{"compound": "amorphous oxide of Ga and Zn in the atomic ratio 1:5", "system": "Zn atom (bonded to 4 O; 3.27 Å from the defect) at interstitial H (charge -1; as H on metal; nearest metals Zn at 1.7 Å, Zn at 1.8 Å, Zn at 2.8 Å, Zn at 3.3 Å and Zn at 3.4 Å)", "method": "r²SCAN", "remark": "not checked against measurements; a learned potential made the glass; usually not the lowest form at this charge; without the cell's charged background, about 0.2 eV higher per unit of positive charge; with the core hole its sign may differ", "initial-state ΔBE(Zn 1s) vs. the Zn mean in the defect-free film [eV]": -0.45, "initial-state Zn 1s core-level binding energy shift relative to the same atom in the defect-free structure [eV]": -0.17}
{"compound": "amorphous oxide of In and Zn in the atomic ratio 1:3", "system": "Zn atom (bonded to 4 O; to 5 O without the defect; 3.82 Å from the defect) at an O vacancy (charge 0; the missing O was bonded to 4 Zn; nearest metals Zn at 1.2 Å, Zn at 1.5 Å, Zn at 2.6 Å, Zn at 3.0 Å and Zn at 3.0 Å)", "method": "r²SCAN", "remark": "not checked against measurements; a learned potential made the glass; it may ionize in a larger cell; includes a lasting rearrangement of the glass; with the core hole its sign may differ", "initial-state ΔBE(Zn 1s) vs. the Zn mean in the defect-free film [eV]": 0.49, "initial-state Zn 1s core-level binding energy shift relative to the same atom in the defect-free structure [eV]": 0.32}
{"compound": "amorphous oxide of Ga and Zn in the atomic ratio 1:2", "system": "Zn atom (bonded to 4 O; 3.90 Å from the defect) at interstitial H (charge -1; as a hydroxyl; nearest metals Zn at 2.5 Å, Ga at 2.5 Å, Zn at 2.6 Å, Zn at 2.7 Å and Zn at 3.0 Å)", "method": "r²SCAN", "remark": "not checked against measurements; a learned potential made the glass; metals trap two of the electrons, and in HSE06 such forms are almost never as stable as charge +1; includes a lasting rearrangement of the glass; without the cell's charged background, about 0.2 eV higher per unit of positive charge; with the core hole its sign may differ", "initial-state ΔBE(Zn 1s) vs. the Zn mean in the defect-free film [eV]": -0.02, "initial-state Zn 1s core-level binding energy shift relative to the same atom in the defect-free structure [eV]": 0.15}